DFT results

| Compound | Space group | Case | Theory | Remark | Result |
|---|---|---|---|---|---|
| O'3-NaNiO$_{2}$ | - | +0.75% equibiaxial strain in (001) | LDA | - | magnetic moment 0.25 μB/atom |
| monoclinic InB$_{3}$NP$_{3}$ | Pm, monoclinic | under 6 GPa pressure | HSE06 | - | density of states within about 0.2 eV of the Fermi level 0.128 states/eV per atom |
| triclinic C$_{20}$H$_{10}$N$_{2}$ | P$\bar{1}$, triclinic | under 4 GPa pressure | r2SCAN+D3(BJ) | - | computed smallest direct gap 0.724 eV |
| monoclinic MgNi$_{2}$Cl$_{6}$ | C2/m, monoclinic | - | LDA | doubtful: it includes the strain energy of another functional's geometry | formation energy -1.28 eV/atom |